{"formula": "bare (111)-oriented rhodium surface", "case": "surface Rh atom (bonded to H and 9 Rh; level with the adsorbate-free surface's top heavy atom) beside the adsorbed product of the step Pt(MeCp)Me3 → Pt(MeCp)Me2* + Me*, at a coverage of 1.01/nm²", "xc": "RPBE ΔSCF on r2SCAN+rVV10 geometries", "remark": "its lab check passed, but had no case like this; the product may have lower forms", "BE(Rh 3d5/2) relative to the Fermi edge with single-line experimental calibration [eV]": 306.82, "Rh 3d5/2 CLS relative to the substrate component [eV]": -0.40}